First-principles data

clean (0001) surface of β-Si3N4, C atom (in C5H5Mg; bonded to H and 2 C, and to N of the surface) of reacted MgCp2 (split into C5H5Mg (on N and Si) and C5H5 (on Si)), surface coverage 0.67 nm⁻² by r2SCAN ΔSCF on r2SCAN+rVV10 geometries (remark: not checked against measurements; the surface is metastable, as it has a lower form; other products may be lower) -> C 1s core-level shift with respect to C bound to H, 2 C and Mg in gas-phase magnesocene 1.61 eV, initial-state C 1s core-level binding-energy shift (reference: C bonded to H, 2 C and Mg in gaseous MgCp2) 2.83 eV, final-state (screening) contribution to the C 1s binding-energy shift relative to C bonded to H, 2 C and Mg in gaseous MgCp2 -1.22 eV
clean Co(0001), C atom (bonded to 3 H and N; one of 3 alike) of intact adsorbed NMe3, surface coverage 1.19 nm⁻² by RPBE ΔSCF on r2SCAN+rVV10 geometries (remark: not checked against measurements) -> core-level C 1s binding-energy shift (relative to C bonded to 3 H and N in gaseous NMe3, after adding the adsorbate-free surface's work function) -0.82 eV
α-cristobalite SiO2(101) with 4.9 single silanols per nm², C atom (in C2H6Al; bonded to 2 H, C and Al) of the adsorbed product of the step O-AlEt2* → O-AlHEt* + CH2=CH2 (earlier: AlEt3 monomer binds at O-H and loses Et as C2H6), coverage 0.61 per nm² by r2SCAN ΔSCF on r2SCAN+rVV10 geometries (remark: not checked against measurements; the product may have lower forms) -> C 1s binding energy shift relative to C bonded to 2 H, C and Al in gas-phase triethylaluminum -0.50 eV, initial-state core-level binding-energy shift of C 1s relative to C bonded to 2 H, C and Al in TEAl gas -0.05 eV, final-state (screening) contribution to the C 1s core-level shift relative to C bonded to 2 H, C and Al in gaseous AlEt3 -0.45 eV
clean W(110), C atom (in CH3; bonded to 3 H, and to 3 W of the surface) of the adsorbed product of the step GaMe3 → GaMe2* + Me*, surface coverage 0.88 nm⁻² by PBEsol ΔSCF on r2SCAN+rVV10 geometries (remark: not checked against measurements; the product may have lower forms) -> EB(C 1s) + Φ(adsorbate-free surface) − EB(C 1s, C bonded to 3 H and Ga in gas-phase GaMe3) -0.20 eV
hydroxylated α-Al2O3(0001) slab carrying 15.3 bridging OH groups per square nanometer of surface, C atom (in a molecule with no bond to the surface; bonded to H, 2 C and Ru; one of 4 alike) of intact adsorbed tricarbonyl(1,3-cyclohexadiene)ruthenium, surface coverage 0.73 nm⁻² by HSE06 ΔSCF on r2SCAN+rVV10 geometries (remark: not checked against measurements) -> core-level C 1s binding-energy shift (relative to C bonded to H, 2 C and Ru in gaseous Ru(chd)(CO)3, a mean over 4 such atoms) -1.28 eV
Ru(0001) surface with a 1/4 ML p(2×2) oxygen adlayer in hcp hollow sites, C atom (bonded to F, and to 3 Ru of the surface) of intact adsorbed CF, surface coverage 0.99 nm⁻² by RPBE ΔSCF on r2SCAN+rVV10 geometries (remark: not checked against measurements; at best metastable, as a reacted form is lower) -> C 1s BE shift from C with 4 bonded H neighbors in CH4 vapor (WF of the adsorbate-free surface added) -0.85 eV
4H-SiC [P63mc], O–Mg complex (O_i–Mg_Si), 4H polytype, charge -2, on the Si site with 4 C at 1.88 to 1.89 Å and the C site with 4 Si at 1.88 to 1.90 Å, atom: C with 1 O at 1.42 Å, 2 Si at 1.76 Å and 1 Mg at 2.18 Å, 1.4 Å from the defect by r2SCAN ΔSCF (remark: such values missed their lab check) -> C 1s binding energy shift with respect to the corresponding site in the pristine bulk -1.12 eV, C 1s core-level binding energy shift relative to the average over C sites in the perfect crystal -1.15 eV, C 1s BE shift due to initial-state effects, relative to the same lattice site in the pristine bulk -1.20 eV, screening contribution to the C 1s binding-energy shift with respect to the corresponding site in the pristine crystal 0.08 eV
(NH2 + H)/GaN(10-10) (one Ga-NH2 bond per top Ga, one N-H bond per top N), C atom (in CO; bonded to O, and to N and Ga of the surface) of reacted CO (turned into CH2NO (with NH2 from the slab, on Ga)), surface coverage 1.01 nm⁻² by PBEsol ΔSCF on r2SCAN+rVV10 geometries (remark: not checked against measurements; other products may be lower; less sure, as electrons probably drifted into a level that the hole pulls down) -> C 1s binding energy shift relative to C bonded to O in gas-phase CO -5.41 eV
SiO2 film on (11-20)-oriented 4H-SiC, C atom (bonded to 1 H at 1.09 Å and 3 Si at 1.79 to 1.84 Å; bonded to the added H; 1.0 Å into the 4H-SiC from the interface) at N on C's site with added H (charge 0; 2.1 Å into the 4H-SiC from the interface) in a stack by PBEsol ΔSCF on HSE06 geometries (remark: atoms' shifts narrowly missed their lab check; one small model of the interface) -> defect-induced shift in the C 1s binding energy of the same atom -1.63 eV, initial-state contribution to the C 1s core-level shift relative to the same atom without the defect -1.78 eV, contribution of final-state screening to the carbon 1s XPS shift compared with the same atom without the defect 0.15 eV
clean Ta(110), C atom (in C2H6N; bonded to 3 H and N; one of 2 alike) of the adsorbed product of the step Hf(NMe2)4 → Hf(NMe2)3* + NMe2*, surface coverage 0.81 nm⁻² by PBEsol ΔSCF on r2SCAN+rVV10 geometries (remark: not checked against measurements; the product may have lower forms) -> core-level C 1s binding-energy shift (relative to C bonded to 3 H and N in gaseous Hf(NMe2)4, a mean over 8 such atoms, after adding the adsorbate-free surface's work function) -0.62 eV
hydroxyl-covered m-HfO2(-111) with terminal OH at 2.3/nm², bridging OH at 2.3/nm² and H2O at 2.3/nm², C atom (bonded to H and 2 C, and to Hf of the surface) of intact adsorbed hexafluoroacetylacetone (enol), surface coverage 0.76 nm⁻² by r2SCAN ΔSCF on r2SCAN+rVV10 geometries (remark: not checked against measurements; at best metastable, as a reacted form is lower; a bond of the surface opens) -> C 1s core-electron binding energy shift (ΔCEBE) relative to C bonded to H and 2 C in the free Hhfac molecule -2.73 eV, initial-state part of the C 1s shift (relative to C bonded to H and 2 C in gaseous Hhfac) -1.25 eV, final-state (screening) part of the C 1s shift (relative to C bonded to H and 2 C in gaseous Hhfac) -1.48 eV
zinc-blende InP [F-43m], C on P's site next to P on In's site, charge +1, atom: C with 1 P at 1.78 Å and 3 In at 2.36 Å, part of the defect by r2SCAN ΔSCF (remark: such values missed their lab check; one k-point can split like atoms by about 0.3 eV) -> C 1s XPS chemical shift vs. C on the P site (q = -1) 1.34 eV, initial-state contribution to the C 1s core-level shift relative to substitutional C on the P site in charge state -1 1.22 eV, final-state screening term in ΔEB(C 1s) relative to C_P(q = -1) 0.12 eV
pristine (001) facet of C54-type TiSi2, C atom (bonded to H and 2 C, and to Ti of the surface) of intact adsorbed RuCp2, surface coverage 0.64 nm⁻² by RPBE ΔSCF on r2SCAN+rVV10 geometries (remark: not checked against measurements; the thin slab distorts; the surface is metastable, as it has a lower form; partly dissociated, with a bond stretched by over 18%; a bond of the surface opens) -> vacuum-referenced C 1s binding-energy shift (work function of the adsorbate-free surface added) vs. C bonded to H, 2 C and Ru in gas-phase bis(cyclopentadienyl)ruthenium -2.67 eV
monoclinic ZrO2, Ca–C complex (Ca_Zr–C_O), charge -2, on the O site with 3 Zr at 2.05 to 2.16 Å, atom: C with 1 O at 1.54 Å and 3 Zr at 2.18 to 2.38 Å, part of the defect by PBEsol ΔSCF on r2SCAN geometries (remark: such values missed their lab check; less sure, as charge may have moved towards the hole) -> ΔEB(C 1s) relative to C_i (q = +4) -9.07 eV
amorphous InGaZnO4 with a surface OH density of 6.9 nm⁻², C atom (in C8H23N2Si; bonded to 2 H, N and C; one of 4 alike) of reacted SiH2(NEt2)2 (turned into C8H23N2Si (with H from the slab, on Ga and O)), surface coverage 0.43 nm⁻² by PBEsol ΔSCF on r2SCAN+rVV10 geometries (remark: not checked against measurements; one small patch, and a learned potential made the glass; the surface is metastable, as it has a lower form; other products may be lower) -> ΔEB(C 1s) relative to gas-phase bis(diethylamino)silane (C bonded to 2 H, N and C) -0.46 eV
clean Ir(111), C atom (bonded to 3 H and C; one of 4 alike) of intact adsorbed SiH2(NEt2)2, surface coverage 0.63 nm⁻² by RPBE ΔSCF on r2SCAN+rVV10 geometries (remark: not checked against measurements; at best metastable, as a reacted form is lower) -> core-level C 1s binding-energy shift (relative to C bonded to 3 H and C in gaseous SiH2(NEt2)2, after adding the adsorbate-free surface's work function) -0.61 eV
bare anatase TiO2(101), C atom (bonded to H and 2 C, and to Ti of the surface) of intact adsorbed pyrrole, coverage 0.86 per nm² by r2SCAN ΔSCF on r2SCAN+rVV10 geometries (remark: not checked against measurements) -> core-level C 1s binding-energy shift (relative to C bonded to H and 2 C in gaseous pyrrole) -0.35 eV, initial-state part of the C 1s shift (relative to C bonded to H and 2 C in gaseous pyrrole) 1.06 eV, final-state (screening) part of the C 1s shift (relative to C bonded to H and 2 C in gaseous pyrrole) -1.41 eV
amorphous Ta2O5 with a surface OH density of 4.7 nm⁻², C atom (in C5H16NSi, which has no bond to the surface; bonded to 3 H and N; C-N 1.48 Å) of reacted SiMe3(NMe2) (turned into C5H16NSi (with H from the slab, with no bond to the surface)), surface coverage 0.79 nm⁻² by PBEsol ΔSCF on r2SCAN+rVV10 geometries (remark: not checked against measurements; one small patch, and a learned potential made the glass; the surface is metastable, as it has a lower form; other products may be lower) -> ΔEB(C 1s) relative to C bound to one N and 3 H in gaseous (CH3)3SiN(CH3)2 0.72 eV
dimerized (100) surface of Si0.5Ge0.5 with (2×1) periodicity and one chlorine atom adsorbed on each dimer atom, C atom (in C4H10AlO; bonded to 3 H and Al) of reacted AlMe2(OiPr) (split into C4H10AlClO (with Cl from the slab, with no bond to the surface) and CH3 (on Ge)), surface coverage 0.82 nm⁻² by HSE06 ΔSCF on r2SCAN+rVV10 geometries (remark: not checked against measurements; one random arrangement of the alloy; other products may be lower) -> chemical shift of the carbon 1s binding energy relative to carbon bound to 3 H and Al in dimethylaluminium isopropoxide vapour -0.46 eV
F–Si(100)(2×1) with one Si–F bond per dimer atom, C atom (in C2H6N; bonded to 3 H and N; one of 2 alike) of reacted Sn(NMe2)4 (split into C6H18FN3Sn (with F from the slab, with no bond to the surface) and C2H6N (on Si)), surface coverage 0.85 nm⁻² by HSE06 ΔSCF on r2SCAN+rVV10 geometries (remark: not checked against measurements; other products may be lower) -> XPS chemical shift of C 1s relative to carbon bonded to 3 H and N in gaseous tetrakis(dimethylamino)tin 0.18 eV
bare (10-10) face of AlN, C atom (bonded to H and 2 C, and to Al of the surface; C-C 1.41 to 1.48 Å, C-surface Al 2.31 Å) of adsorbed Pt(MeCp)Me3 (with a ligand detached from its metal), surface coverage 1.08 nm⁻² by r2SCAN ΔSCF on r2SCAN+rVV10 geometries (remark: not checked against measurements; partly dissociated, with a bond stretched by over 18%) -> core-level C 1s binding-energy shift (relative to C bonded to H, 2 C and Pt in gaseous Pt(MeCp)Me3, 1.42, 1.43 and 2.33 Å from its heavy neighbours) -0.77 eV, initial-state part of the C 1s shift (relative to C bonded to H, 2 C and Pt in gaseous Pt(MeCp)Me3, 1.42, 1.43 and 2.33 Å from its heavy neighbours) 0.47 eV, final-state (screening) part of the C 1s shift (relative to C bonded to H, 2 C and Pt in gaseous Pt(MeCp)Me3, 1.42, 1.43 and 2.33 Å from its heavy neighbours) -1.24 eV
clean Cu(111), C atom (in CH3N; bonded to 3 H and N) of the adsorbed product of the step NMe2* → NMe* + CH3* (earlier: NMe2 is adsorbed alone), surface coverage 1.14 nm⁻² by r2SCAN ΔSCF on r2SCAN+rVV10 geometries (remark: not checked against measurements; the product may have lower forms) -> core-level C 1s binding-energy shift (relative to C bonded to 3 H and N in gaseous HNMe2, after adding the adsorbate-free surface's work function) -1.62 eV, initial-state part of the C 1s shift (relative to C bonded to 3 H and N in gaseous HNMe2, after adding the adsorbate-free surface's work function) 0.92 eV, final-state (screening) part of the C 1s shift (relative to C bonded to 3 H and N in gaseous HNMe2, after adding the adsorbate-free surface's work function) -2.54 eV
bare diamond(100), with symmetric dimers (2×1), C atom (in C2H3O2; bonded to 2 O and C, and to C of the surface) of reacted acetic acid (split into C2H3O2 (on C) and H (on C)), coverage 0.99 per nm² by PBEsol ΔSCF on r2SCAN+rVV10 geometries (remark: not checked against measurements; other products may be lower) -> C 1s core-level shift with respect to C bound to 2 O and another C in gaseous AcOH -1.99 eV
adsorbate-free cubic-phase TaN(100) with structural distortion, C atom (bonded to H, 2 C and Co; one of 4 alike) of intact adsorbed CoCp2, surface coverage 0.65 nm⁻² by PBEsol ΔSCF on r2SCAN+rVV10 geometries (remark: not checked against measurements; the thin slab distorts; the surface is metastable, as it has a lower form; partly dissociated, with a bond stretched by over 18%; the slab is probably too thin, so it may be 0.4 eV off) -> C 1s BE shift from C with 4 bonded H neighbors in CH4 vapor (WF of the adsorbate-free surface added) -3.06 eV
bare Cu2O(111), C atom (in C4H10Al; bonded to 3 H and C, and to Cu of the surface; one of 2 alike) of reacted AlEt3 (split into C4H10Al (on Cu and O) and C2H5O (with O from the slab, with no bond to the surface)), coverage 0.81 per nm² by r2SCAN ΔSCF on r2SCAN+rVV10 geometries (remark: not checked against measurements; another termination may be more stable; the surface is metastable, as it has a lower form; other products may be lower) -> ΔEB(C 1s) relative to C bound to 3 H and C in the free Al(C2H5)3 molecule -0.05 eV, C 1s initial-state shift with respect to C bound to 3 H and C in the gas-phase AlEt3 molecule 2.19 eV, final-state relaxation contribution to the C 1s core-level binding-energy shift vs. gaseous AlEt3 (C bonded to 3 H and C) -2.24 eV
clean Pd(111), C atom (bonded to 3 C, and to Pd of the surface) of intact adsorbed Ru(EtCp)2, surface coverage 0.95 nm⁻² by r2SCAN ΔSCF on r2SCAN+rVV10 geometries (remark: not checked against measurements; partly dissociated, with a bond stretched by over 18%) -> core-level C 1s binding-energy shift (relative to C bonded to 3 C and Ru in gaseous Ru(EtCp)2, after adding the adsorbate-free surface's work function) -0.67 eV, initial-state part of the C 1s shift (relative to C bonded to 3 C and Ru in gaseous Ru(EtCp)2, after adding the adsorbate-free surface's work function) 1.98 eV, final-state (screening) part of the C 1s shift (relative to C bonded to 3 C and Ru in gaseous Ru(EtCp)2, after adding the adsorbate-free surface's work function) -2.65 eV
Mo(110)-(2×1)-O (θ = 1/2, 3-fold hollow sites), C atom (bonded to H and 2 C; one of 2 alike) of intact adsorbed (benzene)(1,3-cyclohexadiene)ruthenium, surface coverage 0.89 nm⁻² by PBEsol ΔSCF on r2SCAN+rVV10 geometries (remark: not checked against measurements; partly dissociated, with a bond stretched by over 18%; at best metastable, as a reacted form is lower) -> core-level C 1s binding-energy shift (relative to C bonded to H, 2 C and Ru in gaseous Ru(C6H6)(chd), a mean over 6 such atoms, after adding the adsorbate-free surface's work function) -1.36 eV